First-principles data

Task: estimate the SevenNet-l3i5 (machine-learned potential) result for C3NTi4 [Pm-3m, #221].
Answer: ΔHf -1.17 eV atom⁻¹

Q: What does RPA@r2SCAN give for calcium peroxide [C2/c, #15]?
A: The ΔHf is -2.21 eV atom⁻¹.
In experiments on CaO2 (I4/mmm), the formation enthalpy is -157.5 kcal/mol.